DFT results

Q: What does r2SCAN+U give for monoclinic manganese rhodium oxide (MnRhO4) in P21/c, #14?
A: The nearest neighbours (Mn–O) is 1.88 Å and the nearest neighbours (Rh–O) is 1.93 Å.

Task: estimate the r2SCAN+rVV10 result for monoclinic barium strontium lanthanum sulfide (Ba2SrLaS4) in P2/m, #10.
Answer: interband ε2 (3 eV) 0.08 and interband ε2 (5 eV) 4.7

Task: estimate the r²SCAN result for trigonal gadolinium lutetium copper germanide (GdLuCu2Ge2) in P3m1, #156.
Answer: mean Bader basin volume (Gd) 17.7 Å³, mean Bader basin volume (Lu) 14.5 Å³, mean Bader basin volume (Cu) 16.3 Å³ and mean Bader basin volume (Ge) 23.2 Å³

Task: estimate the r²SCAN result for tetragonal Hf-Ru-Pt-Ga compound HfRuPtGa in I-4m2, #119.
Answer: absorption of a small sphere in water (400 to 700 nm) 11 μm²/μm³ and absorption of a small sphere in water (700 to 1350 nm) 3.3 μm²/μm³

Q: What does r²SCAN give for monoclinic cesium rubidium bismuth oxide (CsRb3Bi2O5) in Cm, #8?
A: The nearest neighbours (Bi–O) is 2.02 Å, the nearest neighbours (Rb–O) is 2.76 Å and the nearest neighbours (Cs–O) is 3.07 Å.

Q: What does r²SCAN give for orthorhombic Ca-Ir-Pt-Al compound Ca2IrPtAl4 in Amm2, #38?
A: The mean Bader charge (Ca) is 1.39 e, the mean Bader charge (Ir) is -4.28 e, the mean Bader charge (Pt) is -3.82 e and the mean Bader charge (Al) is 1.33 e.

Task: estimate the r²SCAN result for Nb5Pd4As4 in I4/m.
Answer: elastic constant (C11) 243 GPa, elastic constant (C12) 130 GPa, elastic constant (C13) 155 GPa, elastic constant (C33) 271 GPa, elastic constant (C44) 76.4 GPa and elastic constant (C66) 51.7 GPa

Q: What does r²SCAN give for tetragonal Ta-Nb-Au compound TaNb2Au in P4mm, #99?
A: The reflectance (450 nm) is 55 %, the reflectance (550 nm) is 56 %, the reflectance (633 nm) is 60 % and the reflectance (650 nm) is 61 %.

Task: estimate the r²SCAN result for tetragonal La-Au-Zn compound La6AuZn in I4/mmm, #139.
Answer: mean Bader basin volume (La) 33.0 Å³, mean Bader basin volume (Au) 34.2 Å³ and mean Bader basin volume (Zn) 28.4 Å³

Q: What does r²SCAN give for orthorhombic W-Pt compound WPt5 in Cmmm, #65?
A: The interband ε2 (0.5 eV) is 95, the interband ε2 (0.75 eV) is 67, the interband ε2 (1 eV) is 49, the interband ε2 (1.25 eV) is 45, the interband ε2 (1.5 eV) is 43 and the interband ε2 (2 eV) is 47.

Q: What does r²SCAN give for monoclinic francium niobium fluoride (Fr2NbF6) in C2/m, #12?
A: The mean Bader basin volume (Fr) is 37.9 Å³, the mean Bader basin volume (Nb) is 10.2 Å³ and the mean Bader basin volume (F) is 16.3 Å³.

Task: estimate the r²SCAN result for tetragonal Cr-Ni-Pd compound CrNi5Pd2 in I4/mmm, #139.
Answer: mean interband ε2 from 800 to 2500 nm 66

Q: What does r2SCAN+rVV10 give for monoclinic C10H12ClNO3 in P21, #4?
A: The volume is 9.1 Å³/atom.

Q: What does r2SCAN+U give for Ba3Fe2IrO9 in P63mc?
A: The other spins edge below the valence band top is 0.23 eV and the other spins edge above the conduction band bottom is 2.08 eV.

Q: What does r²SCAN give for tetragonal manganese palladium germanide (MnPd7Ge2) in I4/mmm, #139?
A: The nearest neighbours (Pd–Ge) is 2.47 Å, the nearest neighbours (Mn–Pd) is 2.79 Å and the nearest neighbours (Pd–Pd) is 2.79 Å.

Task: estimate the r2SCAN+U result for monoclinic VP2O7 in P21/c, #14.
Answer: electron mass (at 3° from a) 14 m_e